DFT results

reaction Co(tmeda)Cl2* → Co(tmeda)Cl* + Cl* on Si-terminated CoSi2(111) precovered with 5.4 CH3 per nm², 1.49 nm² cell, tmeda: tetramethylethylenediamine
functional: rev-vdW-DF2
remark: the surface itself rearranges; the barrier may be too low, as DFT didn't follow the whole path
length of the breaking Co-Cl bond in the transition state: 3.59 Å
transition-state imaginary-mode wavenumber with immobile slab atoms, sign dropped: 28 cm^-1
net adsorbate charge at the transition state from Bader analysis: -1.05 e
zero-point energy contribution to the forward activation barrier: 0.01 eV